When a Zn atom (bonded to 4 O; 3.99 Å from the defect) at an O vacancy holding two H (charge 0; as two H on metals; the missing O was bonded to 1 In, 1 Ga and 2 Zn; nearest metals Ga at 1.9 Å, Zn at 2.1 Å, Zn at 3.1 Å, In at 3.3 Å and In at 3.4 Å) in amorphous InGaZnO4 (cooled at 270 K/ps) is calculated with HSE06 on r2SCAN geometries (remark: such values missed their lab check; a learned potential made the glass; includes a lasting rearrangement of the glass), the ⁶⁷Zn NQCC (C_Q) is -15.7 MHz.